{"formula": "Hf3Rh2PdGaAl2", "sg": "Amm2", "case": "(010) surface, 18.6 Å film", "xc": "DFT-LDA", "work function [eV]": 4.44}